{"formula": "α-P4S5", "xc": "r2SCAN+rVV10", "density [g/cm³]": 2.20, "energy above competing phases [meV/atom]": 8, "cohesive energy [eV/atom]": 3.48, "measured": "density = 2.17 g/cm³ (α)"}
{"formula": "Th2Mn3Al", "sg": "R-3m, no. 166", "xc": "r²SCAN", "density [g/cm³]": 8.75, "energy above competing phases [meV/atom]": 9, "cohesive energy [eV/atom]": 4.35, "states at Fermi level [per eV per atom]": 0.92}
{"formula": "TiRu2O7", "sg": "P21/c, no. 14", "xc": "r2SCAN+rVV10", "density [g/cm³]": 5.77, "energy above competing phases [meV/atom]": 8, "cohesive energy [eV/atom]": 5.58}
{"formula": "Pt3Ge7Ru4O21", "sg": "Cmc21", "case": "no spin", "xc": "r²SCAN", "density [g/cm³]": 8.58, "cohesive energy [eV/atom]": 4.93, "states at Fermi level [per eV per atom]": 0.111}
{"formula": "CsBaSi2NH6F22", "sg": "P1, no. 1", "xc": "r²SCAN", "density [g/cm³]": 2.78, "energy above competing phases [meV/atom]": 16, "cohesive energy [eV/atom]": 3.85}
{"formula": "SrGaO", "sg": "P4/nmm, no. 129", "xc": "r²SCAN", "density [g/cm³]": 5.34, "cohesive energy [eV/atom]": 4.43, "states at Fermi level [per eV per atom]": 0.115}
{"formula": "K2Na3SiP3", "sg": "P21/c", "xc": "LAK", "density [g/cm³]": 2.14, "energy above competing phases [meV/atom]": 42}
{"formula": "SrCa2LaLuFe2Nb2As2N6S", "sg": "I4mm", "xc": "r²SCAN", "density [g/cm³]": 5.84, "energy above competing phases [meV/atom]": 19, "cohesive energy [eV/atom]": 5.47, "states at Fermi level [per eV per atom]": 0.04}
{"formula": "Ni2ScNbO6", "sg": "R3, no. 146", "xc": "r2SCAN+U", "density [g/cm³]": 5.38, "energy above competing phases [meV/atom]": 42}
{"formula": "Ir2AsP3", "sg": "P21", "xc": "r2SCAN+rVV10", "density [g/cm³]": 9.70, "energy above competing phases [meV/atom]": 14, "cohesive energy [eV/atom]": 5.57}
{"formula": "Ba2Sc2Se5", "sg": "C2/m, no. 12", "xc": "r²SCAN", "density [g/cm³]": 4.87, "energy above competing phases [meV/atom]": 78, "cohesive energy [eV/atom]": 4.86}
{"formula": "Sc16RuGa6Al9", "sg": "I4/mmm, no. 139", "xc": "r²SCAN", "density [g/cm³]": 4.10, "energy above competing phases [meV/atom]": 52, "cohesive energy [eV/atom]": 4.30, "states at Fermi level [per eV per atom]": 0.41}
{"formula": "UNb3", "sg": "P21/m, no. 11", "xc": "r²SCAN", "density [g/cm³]": 11.52, "energy above competing phases [meV/atom]": -3, "cohesive energy [eV/atom]": 6.20, "states at Fermi level [per eV per atom]": 1.23}
{"formula": "Sn2VO4F", "sg": "P21/c, no. 14", "xc": "r2SCAN+rVV10", "density [g/cm³]": 4.87, "energy above competing phases [meV/atom]": 117, "cohesive energy [eV/atom]": 5.13}
{"formula": "Y2SbO5", "sg": "P-1, no. 2", "xc": "r2SCAN+rVV10", "density [g/cm³]": 5.81, "energy above competing phases [meV/atom]": 37, "cohesive energy [eV/atom]": 6.32}
{"formula": "Cr2RuSb6", "sg": "P21/c, no. 14", "xc": "r2SCAN+rVV10", "density [g/cm³]": 7.73, "energy above competing phases [meV/atom]": 12, "cohesive energy [eV/atom]": 3.59, "states at Fermi level [per eV per atom]": 0.12}
{"formula": "Sr5PtC2S2", "sg": "P3m1", "xc": "r²SCAN", "density [g/cm³]": 4.14, "cohesive energy [eV/atom]": 4.77}
{"formula": "Ga7Al4As11", "sg": "Imm2", "xc": "r²SCAN", "density [g/cm³]": 4.70, "energy above competing phases [meV/atom]": 3, "cohesive energy [eV/atom]": 3.50}
{"formula": "SrMn2Ge", "sg": "Cmcm", "xc": "r²SCAN", "density [g/cm³]": 5.10, "energy above competing phases [meV/atom]": 83, "cohesive energy [eV/atom]": 3.38, "states at Fermi level [per eV per atom]": 0.42}
{"formula": "Sr3RuCu2", "sg": "P63/mcm", "xc": "r²SCAN", "density [g/cm³]": 4.38, "energy above competing phases [meV/atom]": 111, "cohesive energy [eV/atom]": 3.18, "states at Fermi level [per eV per atom]": 0.68}
{"formula": "NaInSe2", "sg": "R-3m, no. 166", "xc": "r2SCAN+rVV10", "density [g/cm³]": 5.19, "energy above competing phases [meV/atom]": -63, "cohesive energy [eV/atom]": 3.31}
{"formula": "Ca3TiO5", "sg": "P21/m, no. 11", "xc": "r²SCAN", "density [g/cm³]": 3.22, "energy above competing phases [meV/atom]": 19, "cohesive energy [eV/atom]": 6.12}
{"formula": "Cu2TaO4", "sg": "P21/c, no. 14", "xc": "r²SCAN", "density [g/cm³]": 6.51, "energy above competing phases [meV/atom]": 32, "cohesive energy [eV/atom]": 5.72}
{"formula": "AlMo4N5", "sg": "Pm, no. 6", "xc": "r²SCAN", "density [g/cm³]": 8.24, "energy above competing phases [meV/atom]": 73, "cohesive energy [eV/atom]": 5.70, "states at Fermi level [per eV per atom]": 0.30}